Computed values

DFT (PBE) run on LiScCoH5 [P4/nmm, No. 129], V_{H}^{0} center (3-fold site), 32-atom cell (remark: doubtful: the moment doesn't fit the electron count, so bands are partly filled on this k-mesh) finished: net magnetic moment of the simulation cell (spin only) = 0.778 Bohr magnetons, largest local spin magnetic moment μ_spin = 0.204 Bohr magnetons
DFT (r2SCAN) run on LiAuS [Fddd, No. 70], Cd_{Li} center, 1 in 8 (remark: doubtful: the moment doesn't fit the electron count, so bands are partly filled on this k-mesh) finished: net magnetic moment of the simulation cell (spin only) = 0.778 Bohr magnetons, largest local spin magnetic moment μ_spin = 0.135 Bohr magnetons